Computed values

unsupported c-HfO2(111) film (P-43m, 2 cation layers), clean slab by r2SCAN+rVV10 (remark: not checked against measurements; the film left that phase as it relaxed, and what it became depends on the search) → mean bond length of O bound to 3 cations (at the surface) 2.21 Å, mean Bader charge of O bound to 3 cations (at the surface) -1.35 e, mean bond length of O bound to 4 cations (at the surface) 2.17 Å, mean Bader charge of O bound to 4 cations (at the surface) -1.32 e
isolated slab with 5 metal-atom layers built from bulk P21/c Hf0.5Zr0.5O2 in the (-111) orientation, 6 H2O adsorbed on each side of the slab per 44 Å² cell, alternating Hf and Zr cation planes by r2SCAN+rVV10 (remark: not checked against measurements; some molecules are loosely bound and turn easily; sensitive to the arrangement of H) → mean bond length of O bound to 3 cations (at the face with the higher vacuum level) 2.12 Å, mean Bader charge of O bound to 3 cations (at the face with the higher vacuum level) -1.31 e, mean bond length of O bound to 4 cations (at the face with the higher vacuum level) 2.18 Å, mean Bader charge of O bound to 4 cations (at the face with the higher vacuum level) -1.35 e, mean bond length of OH bound to 1 cation (at the face with the higher vacuum level) 2.20 Å, mean Bader charge of OH bound to 1 cation (at the face with the higher vacuum level) -0.70 e
unsupported c-ZrO2(111) film (P-43m, 5 cation layers), at +1.5% biaxial strain, bare, held to its symmetry by r2SCAN+rVV10 (remark: not checked against measurements; keeps its phase only while its symmetry is held) → mean bond length of O bound to 3 cations (at the face with the higher vacuum level) 2.25 Å, mean Bader charge of O bound to 3 cations (at the face with the higher vacuum level) -1.35 e, mean bond length of O bound to 4 cations (at the face with the higher vacuum level) 2.22 Å, mean Bader charge of O bound to 4 cations (at the face with the higher vacuum level) -1.34 e